DFT results

Task: estimate the PBEsol result for LaPt2Cu2 (P4/mmm).
Answer: formation energy from the elements -0.55 eV atom⁻¹

Task: estimate the HSE06 result for CsScSe2 (R3m).
Answer: formation energy from the elements -1.77 eV atom⁻¹

Task: estimate the PET-OMat-S (machine-learned potential) result for Hg2Mg3S5 (R3m).
Answer: formation energy from the elements -0.89 eV atom⁻¹

Q: What does PBEsol give for In4GaN5 (R3m)?
A: The formation energy from the elements is -0.06 eV atom⁻¹.

Q: What does RPA@PBEsol give for Rh3Ru (Pm-3m) (remark: doubtful: it includes the strain energy of another functional's geometry)?
A: The formation energy from the elements is 0.03 eV atom⁻¹.

Task: estimate the PET-OMAD-S+D3(BJ) (machine-learned potential) result for K2Na2Cu4Te3Se (Cm).
Answer: formation energy from the elements -0.49 eV atom⁻¹

Q: What does PBEsol give for Cs2NiPdCoS4 (C2/m)?
A: The formation energy from the elements is -0.77 eV atom⁻¹.

Task: estimate the PBEsol result for Mn3Co (Pm-3m) (remark: doubtful).
Answer: formation energy from the elements -0.03 eV atom⁻¹